Computed values

1. SnCSi2O8 (Pmmm): PBE formation energy from the elements -1.29 eV/atom
2. tin carbide (R3m), biaxial ε$_{∥}$ = +0.75%, (0001) plane: r²SCAN (remark: doubtful: it includes the strain energy of another functional's geometry) energy relative to the unstrained structure 5.597 meV per atom
3. Na$_{5}$H$_{7}$Se$_{4}$O$_{18}$ (P$\bar{1}$), biaxial ε$_{∥}$ = -1.2%, (010) plane: PBEsol energy relative to the unstrained structure 0.898 meV per atom, ⟨σ$_{∥}$⟩ (tension positive) -0.735 GPa
4. InIr (Pm$\bar{3}$m), biaxial ε$_{∥}$ = +2%, (001) plane: WC D(E) averaged from about 0.2 eV below to about 0.2 eV above E$_{F}$ 0.584 states/eV per atom, average Fermi velocity 3.623 10⁵ m/s
5. GeCrTe$_{3}$, ultrathin sheet, +2.4% in-plane biaxial strain: MACE-MPA-0 (machine-learned potential) energy relative to the unstrained structure 9.471 meV per atom, mean in-plane 2D stress (positive = tensile) 1.435 N/m
6. Sb$_{3}$Se$_{4}$Br (C2/m): SevenNet-l3i5 (machine-learned potential) V/N 29.8 Å³/atom
7. Ga$_{3}$Ge$_{2}$ (P4/mbm): PET-OMat-S (machine-learned potential) stiffness matrix element C44 19.11 GPa, VRH Poisson's ratio 0.350, polycrystalline longitudinal elastic wave velocity v$_{l}$ 3.556 km/s, v$_{t}$ (polycrystal) 1.707 km/s, θ$_{D}$^el 210.1 K
8. AuPSn$_{2}$O$_{6}$ (Pmm2): HSE06@PBE calculated bandgap energy 1.26 eV
9. NiCoSi$_{4}$ (R$\bar{3}$m), [0001] axis strained by +1.5%, remaining dimensions unchanged: PBEsol nearest-neighbor distance averaged over all atoms 2.306 Å, shortest Ni–neighbor distance in the first coordination shell 2.330 Å, d$_{max}$ from Ni to its first coordination shell 2.373 Å
10. HgCd$_{4}$S$_{5}$ (P3m1), +1.6% strain applied along the [0001] axis: PBEsol a 4.117 Å, unit cell dimension c 34.20 Å, calculated density 5.363 g/cm^3, nearest-neighbor distance averaged over all atoms 2.533 Å, shortest Hg–neighbor distance in the first coordination shell 2.546 Å, d$_{max}$ from Hg to its first coordination shell 2.552 Å [experiment: unstrained HgCd4S5 (phase not stated): density = 5.492 g/cm³ (orthorhombic, X-ray density from lattice parameters)]
11. InCu$_{2}$ScO$_{4}$ (C2/m), +1.5% strain applied along the [001] axis: PBE+D2 calculated E$_{g}$^dir 1.297 eV
12. SnCdO$_{2}$ (P2$_{1}$/m), P = 4 GPa: r²SCAN harmonic average of the effective mass of holes over crystal directions 0.756 m0
13. Ru$_{6}$TiSrSi$_{4}$ (P6/mmm): SevenNet-0 (machine-learned potential) V/N 16.0 Å³/atom
14. lithium metathiogermanate (Cc): PBE mean distance d$_{avg}$ of the 4 nearest atoms from the Li site 2.457 Å
15. In3Ga4As3Sb4 (R3m): r2SCAN+SOC (remark: doubtful: it includes the strain energy of another functional's geometry) formation energy from the elements -0.27 eV/atom
16. GeSSe (P3m1): PET-MAD-S 1.6+D3(BJ) (machine-learned potential) V/N 21.2 Å³/atom